{"compound": "hydroxylated monoclinic HfO2(001), with 7.6 bridging OH per nm²", "system": "reaction O-H* + InMe3 → O-InMe2* + CH4 (first ligand exchange), slab area 1.06 nm² per cell", "method": "RPBE//r²SCAN+rVV10", "remark": "not checked against measurements", "ΔE_ads of the pre-reaction complex (negative when bound) [eV]": 0.19, "E_rxn (non-interacting reactants to non-interacting products) [eV]": -1.05, "energy of reaction with all products still adsorbed, relative to the isolated reactants [eV]": -0.85, "volatile by-product desorption energy [eV]": -0.20}
{"compound": "low-density amorphous structure of InGaZnO4 at 5.53 grams per cubic centimetre", "system": "O atom (bonded to 1 Ga and 3 Zn; 3.80 Å from the defect) at an O vacancy (charge 0; the missing O was bonded to 1 In, 1 Ga and 1 Zn; nearest metals Zn at 2.2 Å, In at 2.2 Å, Ga at 2.6 Å, Zn at 3.2 Å and Zn at 3.3 Å)", "method": "r2SCAN meta-GGA", "remark": "not checked against measurements; a learned potential made the glass; it may ionize in a larger cell; with the core hole its sign may differ", "O 1s binding energy shift in the initial-state approximation, relative to the O mean in the pristine film [eV]": 0.68, "O 1s binding energy shift in the initial-state approximation, relative to the same atom without the defect [eV]": 0.17}
{"compound": "amorphous Si2N2O with 1.7 NH2, 3.4 OH and 3.4 NH per nm²", "system": "etch step (*NH)2(*O)Si(OH) + HCl(g) → (*NH)(*O)SiCl(OH) + *NH2 (HCl breaking the Si-N back bond), at the Si that starts bonded to O at 1.62, O at 1.66, N at 1.70 and N at 1.73 Å, whose 1.73 Å bond breaks, 1.18 nm² cell", "method": "HSE06-D3(BJ)//r²SCAN+rVV10", "remark": "r2SCAN+rVV10 missed its lab check on barriers; a higher saddle may lie on the way; a proton is already shared or passed in the adsorbed state; its edge-sharing tetrahedra may be unusually reactive; one patch of a glass that a learned potential made; one site of one small amorphous model; the saddle covers only a later part of the step; the surface is metastable, as it has a lower form", "E_act (adsorbed reactants → TS) [eV]": 0.89}
{"compound": "2,2,6,6-tetramethyl-3,5-heptanedione (enol) adsorbed on β-Si3N4(0001) with 6.0 F and 6.0 NH per nm²", "system": "coverage 0.67 per nm², intact", "method": "HSE06-D3//r²SCAN+rVV10", "remark": "not checked against measurements", "ΔE_ads (negative means binding) [eV]": -0.75}
{"compound": "Co(CH3CH(CH3)NC(CH2)NCH(CH3)CH3) adsorbed on Si-terminated CoSi2(111)", "method": "rev-vdW-DF2", "remark": "this method missed its lab check", "formation energy referenced to solid Co and gas-phase CH4, NH3 and H2 [eV]": 5.73}
{"compound": "gaseous SiClBrI⁺", "system": "singlet, cation of: bromochloroiodosilyl radical", "method": "ωB97X-D3(BJ)", "Hirshfeld partial charge on silicon [e]": 0.47, "Hirshfeld partial charge on chlorine [e]": 0.09, "Hirshfeld partial charge on bromine [e]": 0.16, "Hirshfeld partial charge on iodine [e]": 0.28}
{"compound": "unsupported (010) nanosheet comprising 6 cationic layers of m-ZrO2 (P21/c)", "system": "double-sided NH3 adsorption, 2 per side per 27 Å² cell", "method": "r²SCAN+rVV10", "remark": "not checked against measurements; sensitive to the arrangement of H", "magnitude of the vacuum-level offset between the two faces [eV]": 0.01, "ionization potential change ΔI compared with the bare slab (bulk valence band top to vacuum level, both faces averaged) [eV]": -3.26}
{"compound": "α-cristobalite SiO2(101) with a single-silanol surface concentration of 4.9 × 10¹⁴ cm⁻²", "system": "reaction O-AlMe2* + NH2 → O-AlMe(CH2)* + NH3 (hydrogen abstraction by a radical; following O-H* + AlMe3 → O-AlMe2* + CH4; the grafted Al is bonded to one O and one OH of the surface), slab area 1.63 nm² per cell", "method": "rev-vdW-DF2//r²SCAN+rVV10", "remark": "not checked against measurements; depends by tenths of an eV on whether the radical is hydrogen-bonded; depends on whether the radical takes a hydrogen bond", "E_act (adsorbed reactants → TS) [eV]": 0.09, "saddle-point energy relative to the reactant asymptote [eV]": -0.35, "reverse barrier height measured from the adsorbed product state [eV]": 0.46, "overall energy barrier including desorption (largest rise from any state to a subsequent one) [eV]": 0.32}